Computed values

1. Li2CaNiS3 (R3m): r2SCAN E_f -1.39 eV per atom
2. NiGaO3 (P-1): r²SCAN+U E_f -1.54 eV per atom
3. NbSe3 (P21/m), no spin: r²SCAN+rVV10 E_f -0.78 eV per atom
4. Tc₄MnCu₂CaO₁₂ (Immm, no. 71): r²SCAN+U+rVV10 E_f -1.79 eV per atom
5. GaMoTi₂ (Fm3̄m, no. 225): r2SCAN E_f -0.38 eV per atom
6. LaGeSe₃ (P2₁/c, no. 14), nonmagnetic calculation: r²SCAN+rVV10 E_f -1.34 eV per atom
7. SnZr₂Sb₃ (P4̄m2, no. 115): r2SCAN E_f -0.58 eV per atom
8. MnAs (P6₃/mmc, no. 194): r2SCAN E_f -0.31 eV per atom; vs experiment: MnAs (hexagonal, P63/mmc): formation enthalpy -57 kJ/mol, or -0.295 eV/atom (298 K)
9. InF₃ (R3̄c, no. 167): r2SCAN E_f -2.80 eV per atom; vs experiment: formation enthalpy -1189 kJ/mol, or -3.081 eV/atom
10. AuGeSe₃ (P1̄, no. 2): r²SCAN+rVV10 E_f -0.19 eV per atom
11. SnZr₂S₆ (C2/m, no. 12): r²SCAN+rVV10 E_f -1.17 eV per atom
12. Zn₃Hf (Imma, no. 74): r2SCAN E_f -0.22 eV per atom